Computed values

| Compound | Space group | Method | Result |
|---|---|---|---|
| Be10B3C2 | I4/mmm | r²SCAN | formation energy 0.0 eV per atom |
| Ca2Zn2SnN4 | R-3m, no. 166 | r²SCAN | volume 13 Å³ per atom |